DFT results

Na2MgIrO4 in P2/m, No. 10, N_O (6-fold site), 4.17% N substitution by PBEsol → electronic DOS in a window of about ±0.4 eV centered on the Fermi energy 0.405 states/eV per atom, spin polarisation near the Fermi level -30.06 %, cell spin magnetic moment 2.005 μ_B, maximum local spin moment 0.480 μ_B